Simulation summary

GeSiN2O [P21], -1.5% biaxial strain in the (100) plane; GLLB-SC; effective mass of electrons 0.44 m0
hexagonal GaB5N6 [No. 189], -1.6% equibiaxial strain in (11-20); rev-vdW-DF2 (remark: doubtful); effective mass of electrons 0.99 m0
rock-salt RbBr [Fm-3m], -2% uniaxial strain along [001]; PBEsol; effective mass of electrons 0.36 m0
TiBrCl [Imma]; LDA (remark: doubtful); effective mass of electrons 1.28 m0
monoclinic SrGa2As2 [No. 14], (001) plane strained biaxially by -3%, remaining dimensions unchanged; TASK; effective mass of electrons 0.37 m0
trigonal lutetium scandate [No. 156]; mBJ; effective mass of electrons 1.21 m0
monoclinic MgZnW2O8 [No. 3]; r²SCAN; effective mass of electrons 1.83 m0
Hf3S4Se2, freestanding sheet, in-plane uniaxial ε = -1%, ⊥ shortest lattice translation; PBE (remark: doubtful); effective mass of electrons 0.40 m0